First-principles data

When the reaction SiHCl3(g) → SiCl3* + H* (dissociative adsorption) at the two atoms of the upper terrace's last dimer (bare Si and bare Si) on clean Si(001)-2×1 with rebonded SB steps (4.73 nm² cell) is calculated with rev-vdW-DF2//r²SCAN+rVV10 (remark: not checked against measurements; the steps were kept buckled, though a level form with spins is lower in some methods), the adsorption energy before reaction (negative if bound) is -0.45 eV and the reaction energy (from the separated reactants to the product) is -2.16 eV. We ran RPBE//r²SCAN+rVV10 on the etch step (*O)3Si(OH) + HCl(g) → (*O)3SiCl + H2O(g) (HCl replacing OH) on amorphous SiO$_2$ with an OH coverage of 4.1 nm⁻² (four-coordinate silicon site, initial bond distances to oxygen 1.60, 1.63, 1.64 and 1.64 Å, 1.45 nm² cell) (remark: not checked against measurements; one patch of a glass that a learned potential made; one site of one small amorphous model; the surface is metastable, as it has a lower form) and found that its adsorption energy before reaction (negative if bound) is -0.03 eV, its reaction energy (from the separated reactants to the separated products) is 0.17 eV, its reaction energy (from the separated reactants to the separated products, at the best site found) is 0.12 eV, its reaction energy (from the separated reactants to the adsorbed products, before desorption) is 0.65 eV and its desorption energy of the gaseous product is -0.47 eV.